DFT results

At the r2SCAN meta-GGA level, TaMoN/O-terminated diamond(001) shows an areal energy density of the interface of -3.97 J/m². At the r2SCAN+rVV10 level, WSeS on ZrS2 shows an interlayer binding energy of 15.56 meV/Å^2, a d_int of 3.336 Å and a potential step due to the interface dipole of -0.053 eV.